Simulation summary

Crystal & System & Theory & Remark & Local s spin magnetization inside the PAW sphere [electrons] & p-projected spin density integrated over the atomic PAW sphere [electrons] & l = 2 spin population in the atom's PAW augmentation sphere [electrons] \\
\hline
amorphous InGaZnO4 of low density (5.53 g/cm³) & In atom (neighbours O at 2.09, 2.14, 2.17, 2.19, 2.22 and 2.50 Å; nearest metal Zn at 2.96 Å; 4.31 Å from the defect) at an O vacancy holding one H (charge 0; as H on metal; the missing O was bonded to 3 In and 1 Ga; nearest metals Ga at 1.9 Å, In at 2.3 Å, In at 2.5 Å, In at 2.8 Å and In at 2.9 Å) & LAK on r2SCAN geometries & a learned potential made the glass; this form is never the stable one in HSE06 & 0.001 & 0.001 & 0.001 \\